DFT results

Na₂Al₂Si₃O₁₀ (C2) | DFT-r2SCAN | G: 23 GPa | Young's modulus (Y): 53 GPa